| Formula | Symmetry | System | Theory | Result |
|---|---|---|---|---|
| CdSnPAs | I2_12_12_1, #24 | - | LDA | enthalpy of formation -0.1 eV/atom |
| lithium metathioborate (LiBS2) | I-42d, #122 | - | PBEsol | enthalpy of formation -0.9 eV/atom |
| Ca3BiBrCl2 | P4/mmm, #123 | - | DD-r2SCANH | calculated minimum vertical band gap 3.311 eV |
| PbCdSe2 | R-3m, #166 | +1% uniaxial strain parallel to [0001] | r2SCAN | mean strain normal to the load axis -0.332 % |
| Hf2Pd3Ag | P4mm, #99 | - | PET-OMat-S (machine-learned potential) | enthalpy of formation -0.7 eV/atom |
| CuAg2C3N3S3 | Cm, #8 | - | PBEsol | enthalpy of formation 0.2 eV/atom |
| Ni2AuZn3 | P4/mmm, #123 | fixed Ni2AuCu3 cell | HSE06 | calculated band gap 0.0 eV |
| CoCuSn4 | P4/mmm, #123 | - | MACE-MPA-0 (machine-learned potential) | softest optical mode frequency at q = 0 (negative if unstable) 53.85 cm^-1 |
| BaAgAuSe2 | Cmme, #67 | - | r2SCAN+SOC | mean atomic volume 26 Å^3/atom |
| VCrW | I4mm, #107 | - | r2SCAN+rVV10 | mean atomic volume 13 Å^3/atom |
| β-BaZrP2O8 | - | - | HSE06 | a-axis length 5.273 angstrom; c 7.602 angstrom; theoretical density 3.796 g/cm^3; mean nearest-neighbour (NN) spacing 1.691 angstrom |
| Zr3ZnN | Pm-3m, #221 | fixed Ti3ZnN cell | WC | near-Fermi-level density of states (DOS, window half-width ≈ 0.2 eV) 0.460 states/eV per atom |